Computed values

| Crystal | Symmetry | System | Functional | Remark | Result |
|---|---|---|---|---|---|
| AlBN₂ | Pm | - | r2SCAN+rVV10 | - | shortest N–neighbor distance in the first coordination shell 1.370 Å; longest N bond length in the first coordination shell 1.608 Å |
| ordered Ga₀.₅Al₀.₅BN₂ | Pm | - | r²SCAN | - | shortest N–neighbor distance in the first coordination shell 1.543 Å; longest N bond length in the first coordination shell 1.684 Å |
| anhydrous copper nitroprusside (FeCuC₅N₆O) | - | biaxially strained by +1.2% in the (001) plane | HSE06 | doubtful: two programs disagree under PBEsol | shortest N–neighbor distance in the first coordination shell 1.112 Å |
| ordered Y₂Hf₀.₅Zr₀.₅N₃ | C2/m | - | r²SCAN | - | shortest N–neighbor distance in the first coordination shell 2.276 Å; longest N bond length in the first coordination shell 2.486 Å |
| N₂S₃O | Cc | - | r2SCAN+D3(BJ) | - | shortest N–neighbor distance in the first coordination shell 1.563 Å; longest N bond length in the first coordination shell 1.636 Å |
| B₄N₃P | Cm | - | r²SCAN | - | shortest N–neighbor distance in the first coordination shell 1.560 Å; longest N bond length in the first coordination shell 1.695 Å |
| Hf₂ZrTi₃N₆ | C2/m | - | r²SCAN | - | shortest N–neighbor distance in the first coordination shell 2.147 Å; longest N bond length in the first coordination shell 2.256 Å |
| ScGaAl2N4 | Pm | - | r²SCAN | - | shortest N–neighbor distance in the first coordination shell 1.848 Å; longest N bond length in the first coordination shell 2.133 Å |